compound, system, method, remark, ¹⁷O C_Q [MHz]
a-InGaZnO4 at a low density of 4.75 g/cm³, "O atom (bonded to 3 In; 3.97 Å from the defect) at an O vacancy holding two H (charge 0; as two H on metals; the missing O was bonded to 2 In, 1 Ga and 1 Zn; nearest metals Zn at 2.0 Å, Ga at 2.4 Å, In at 2.5 Å, In at 2.5 Å and Ga at 3.3 Å)", LAK on r²SCAN geometries, such values missed their lab check; a learned potential made the glass, 2.58